DFT results

Formula & Space group & Functional & Result \\
\hline
RbAuF6 & No. 166 & r2SCAN shifted to the HSE06 gap & refractive index for 589 nm light polarised normal to the c axis 1.68; n_c(589 nm) 1.71 \\
Ba2SiSe2S2 & No. 11 & r2SCAN+rVV10 & splitting of the top two valence bands 0.08 eV \\
C12H7BrN2O2S & No. 2 & r2SCAN+rVV10 & ∂E_g/∂p -70.4 meV/GPa; computed volume deformation potential of the band gap a_V 0.90 eV; computed a_V (lowest direct gap) 0.94 eV; incompressibility K 12.8 GPa \\
CoSn2O5 & Cmcm & r2SCAN+U & Pugh ratio (K/G) 2.59; longitudinal sound velocity 6.39 km/s; shear wave velocity 3.23 km/s; Debye sound velocity v_D 3.62 km/s; Debye temperature T_D 457 K; theoretical minimum κ_L 1.3 W/(m K) \\
Ta4Co2N & No. 227 & r2SCAN meta-GGA & V_zz(Co) 2.67 ×10²¹ V/m²; cobalt electric field gradient (EFG) asymmetry parameter 0.00; absolute value of eQV_zz/h at the cobalt nucleus 27.1 MHz; highest nuclear quadrupole resonance frequency of cobalt 5.82 MHz; V_zz(N) -0.06 ×10²¹ V/m²; nitrogen electric field gradient (EFG) asymmetry parameter 0.00 \\
La2Rh3CuSn4 & No. 115 & r2SCAN meta-GGA & R at λ = 450 nm 37 %; R at λ = 550 nm 47 %; R at λ = 633 nm 49 %; R at λ = 650 nm 50 % \\
Sr2ScPaS6 & No. 14 & r2SCAN+rVV10 & average atomic basin volume of strontium from Bader analysis 19.0 Å³; average atomic basin volume of scandium from Bader analysis 10.1 Å³; average atomic basin volume of protactinium from Bader analysis 18.3 Å³; average atomic basin volume of sulfur from Bader analysis 29.8 Å³ \\
LuMoO4Cl & No. 2 & r2SCAN + spin-orbit coupling & valence-band spin splitting 0.00 meV; coefficient α of the SOC-induced valence-band spin splitting 0.00 eV Å; conduction band spin-splitting energy 0.00 meV; spin-splitting parameter α of the conduction band 0.00 eV Å \\